Simulation summary

N12-SX gives Ba2Sc2O5 in Pbam a calculated largest E_g near the Fermi energy of 4.252 eV and a calculated highest occupied to lowest unoccupied eigenvalue gap of 4.252 eV.
HSE06 predicts that the point defect Pb_Bi in MgBi₂O₆ in P4₂/mnm (1 in every 8 substituted) has a calculated largest E_g near the Fermi energy of 0.953 eV and a calculated highest occupied to lowest unoccupied eigenvalue gap of 0.000 eV. Experiment gives MgBi2O6 (P42/mnm) a band gap of 1.8 eV (approximate, n-type conducting).